1. gaseous SnF2(OH)2, name: difluorodihydroxotin: binary-encounter-Bethe (BEB) theory on Hartree-Fock orbitals with an ωB97M-V threshold (remark: not checked against measurements) electron-impact TICS at 200 eV 7.17 Å², electron-impact TICS at 500 eV 4.61 Å², electron-impact TICS at 1000 eV 2.90 Å²
2. gaseous AgF2, name: silver difluoride: binary-encounter-Bethe (BEB) theory on Hartree-Fock orbitals with an ωB97M-V threshold (remark: not checked against measurements; Hartree-Fock's electronic state may differ from DFT's) electron-impact TICS at 200 eV 5.84 Å², electron-impact TICS at 500 eV 3.91 Å², electron-impact TICS at 1000 eV 2.51 Å²
3. gaseous C2F5CN, name: pentafluoropropionitrile: binary-encounter-Bethe (BEB) theory on Hartree-Fock orbitals with an ωB97M-V threshold (remark: not checked against measurements; its ionization threshold is unsure) electron-impact TICS at 200 eV 8.90 Å², electron-impact TICS at 500 eV 5.94 Å², electron-impact TICS at 1000 eV 3.80 Å²
4. gaseous SnCl4, name: tin tetrachloride: binary-encounter-Bethe (BEB) theory on Hartree-Fock orbitals with an ωB97M-V threshold (remark: not checked against measurements) electron-impact TICS at 200 eV 11.0 Å², electron-impact TICS at 500 eV 6.30 Å², electron-impact TICS at 1000 eV 3.77 Å²
5. gaseous FNO2, name: nitryl fluoride: binary-encounter-Bethe (BEB) theory on Hartree-Fock orbitals with an ωB97M-V threshold (remark: not checked against measurements) electron-impact TICS at 200 eV 4.30 Å², electron-impact TICS at 500 eV 2.86 Å², electron-impact TICS at 1000 eV 1.82 Å²
6. gaseous CoOF2, name: difluorooxocobalt: binary-encounter-Bethe (BEB) theory on Hartree-Fock orbitals with an ωB97M-V threshold (remark: not checked against measurements; its ionization threshold is unsure; Hartree-Fock's electronic state may differ from DFT's) electron-impact TICS at 200 eV 5.31 Å², electron-impact TICS at 500 eV 3.70 Å², electron-impact TICS at 1000 eV 2.42 Å²
7. gaseous CHF2O, name: difluoromethoxy radical: binary-encounter-Bethe (BEB) theory on Hartree-Fock orbitals with an ωB97M-V threshold (remark: not checked against measurements) electron-impact TICS at 200 eV 4.49 Å², electron-impact TICS at 500 eV 3.00 Å², electron-impact TICS at 1000 eV 1.92 Å²
8. gaseous AlOF2, name: difluorooxoaluminium: binary-encounter-Bethe (BEB) theory on Hartree-Fock orbitals with an ωB97M-V threshold (remark: not checked against measurements) electron-impact TICS at 200 eV 4.65 Å², electron-impact TICS at 500 eV 3.05 Å², electron-impact TICS at 1000 eV 1.94 Å²
9. gaseous SeO3, name: selenium trioxide: binary-encounter-Bethe (BEB) theory on Hartree-Fock orbitals with an ωB97M-V threshold (remark: not checked against measurements) electron-impact TICS at 200 eV 5.77 Å², electron-impact TICS at 500 eV 3.63 Å², electron-impact TICS at 1000 eV 2.26 Å²
10. gaseous AlF2Cl, name: chlorodifluoroaluminium: binary-encounter-Bethe (BEB) theory on Hartree-Fock orbitals with an ωB97M-V threshold (remark: not checked against measurements) electron-impact TICS at 200 eV 5.73 Å², electron-impact TICS at 500 eV 3.56 Å², electron-impact TICS at 1000 eV 2.22 Å²
11. gaseous CHF2CF2CHF2, name: 1,1,2,2,3,3-hexafluoropropane: binary-encounter-Bethe (BEB) theory on Hartree-Fock orbitals with an ωB97M-V threshold (remark: not checked against measurements; its ionization threshold is unsure) electron-impact TICS at 200 eV 9.55 Å², electron-impact TICS at 500 eV 6.44 Å², electron-impact TICS at 1000 eV 4.13 Å²
12. gaseous CHF2CN, name: difluoroacetonitrile: binary-encounter-Bethe (BEB) theory on Hartree-Fock orbitals with an ωB97M-V threshold (remark: not checked against measurements) electron-impact TICS at 200 eV 5.66 Å², electron-impact TICS at 500 eV 3.65 Å², electron-impact TICS at 1000 eV 2.31 Å²
13. gaseous CoF4, name: cobalt tetrafluoride: binary-encounter-Bethe (BEB) theory on Hartree-Fock orbitals with an ωB97M-V threshold (remark: not checked against measurements; Hartree-Fock's electronic state may differ from DFT's) electron-impact TICS at 200 eV 5.93 Å², electron-impact TICS at 500 eV 4.15 Å², electron-impact TICS at 1000 eV 2.72 Å²